crystal & space group & method & μ_0M_s [T] & DOS spin polarization at E$_{F}$ [%] \\
\hline
K3Cr2HfSe6 & C2/m & r²SCAN+rVV10 & 0.28 & 100 \\